Ca3Ir2Ge4 (space group C2/m) / r2SCAN / a: 11.02 Å / unit cell dimension b: 4.312 Å / unit-cell edge length c: 8.192 Å / density: 7.103 g/cm^3 / average nearest-neighbor distance: 2.647 Å / β (conventional cell): 107.2 deg
Ag2CdSiS3Se (space group Cm), (010) surface, 7.8 Å film / WC / E_vac − E_CBM: 4.32 eV
Mn3Sn2, film with its surfaces parallel to the (10-11) planes, approx. thickness 9 Å, Pb instead of the outermost Sn / PBEsol (remark: doubtful) / calculated band gap: 0.00 eV
TaRhCoZn (space group I-4m2) / r²SCAN+rVV10 / electronic DOS in a window of about ±0.4 eV centered on the Fermi energy: 0.368 states/eV per atom
Mn2FeGe, film with its surfaces parallel to the (110) planes, approx. thickness 8 Å, V instead of the outermost Mn / PBEsol / magnetic moment per atom: 0.58 μB/atom
V7Ru5 (space group Cmmm), (010) surface, film 18.9 angstroms in thickness / r2SCAN / WF: 4.76 eV
HgZnSSe (space group Pm), (010) surface, film 6.0 angstroms in thickness / Stillinger-Weber (force field) / surface formation energy: 0.77 J/m²
Mg2Cu (space group Fddd), (010) surface, 4.5 Å film / PET-OMat-S (machine-learned potential) / surface formation energy: 0.92 J/m²
Li2BaSiTe4 (space group I-42m), (100) surface, 11.2 Å film / SOGGA / ionisation energy: 5.36 eV
ordered Hf0.5Zr0.5Cu3 (space group Pmm2), Fe dopant on a Cu site (site 3 of 4), sublattice concentration 1/24 / r²SCAN+rVV10 / substitution energy E_sub: 1.07 eV
V6Nb (space group R-3) / PBEsol / electronic DOS in a window of about ±0.4 eV centered on the Fermi energy: 1.515 states/eV per atom
CaCuO2 (space group P4/mmm), Sn dopant on a Cu site, doped with 8.33% tin / r2SCAN / electronic DOS in a window of about ±0.4 eV centered on the Fermi energy: 0.141 states/eV per atom
TlCu2BiCl6 (space group R-3), Pb dopant on a Bi site, sublattice concentration 1/4 / r2SCAN (remark: doubtful: the run may have ended in a false, metastable or unconverged electronic or spin state) / M_tot per cell: 0.938 μB
Pd4AuIn3 (space group P4/mmm), neutral Au antisite on the Pd site, calculated in a cell of 32 atoms / rMS-RPBEl / electronic DOS in a window of about ±0.4 eV centered on the Fermi energy: 0.357 states/eV per atom
BaSrTl2I6 (space group R3) / PBEsol / c13: 13.14 GPa / c33: 14.88 GPa / c44: 4.19 GPa / VRH Poisson's ratio: 0.409
AgNbSe3 (space group Cmcm), (100) surface, film 6.9 angstroms in thickness / r2SCAN / average nearest-neighbor distance: 2.547 Å / vertical distance between the film's topmost and bottommost nuclei: 5.940 Å / shortest interatomic contact: 2.367 Å
TiHf2NbC4 (space group P2/m), neutral Nb-site vacancy, 32-atom cell, chemical potentials of the pure elements / HSE06 (remark: doubtful: it includes the strain energy of another functional's geometry) / formation energy E_f: 9.01 eV
Mn2AsSb (space group P-6m2), (11-20) surface, 7.5 Å film / PBEsol / magnetic moment per atom: 1.51 μB/atom
SrZnAsF (space group P4/nmm), (100) surface, film 8.1 angstroms in thickness / TASK / ionisation energy: 3.50 eV
LaAg5Zn7 (space group C2), neutral Zn vacancy (next to 5 Ag, 2 La and 5 Zn), 26-atom cell, from the pure elements / PBEsol / formation energy E_f: 0.86 eV
NiAuIn2 (space group P-3m1) / HSE06 (remark: doubtful: it includes the strain energy of another functional's geometry) / formation energy from the elements: -0.21 eV per atom
NbPd2 (space group I4/mmm), (100) surface, 8.4 Å film / PBEsol / electronic DOS in a window of about ±0.2 eV centered on the Fermi energy: 0.897 states/eV per atom
TaNb4Ge3 (space group I4/mcm) / rev-vdW-DF2 (remark: doubtful: it includes the strain energy of another functional's geometry) / formation energy from the elements: -0.42 eV per atom
L10 CoPt (space group P4/mmm), Si substituting for Pt, 1 in 16 / MACE-MPA-0 (machine-learned potential) / substitution energy E_sub: -0.49 eV